DFT results

1. TiVGeSi3 (C2): PBE density of states within about 0.2 eV of the Fermi level 0.348 states/eV per atom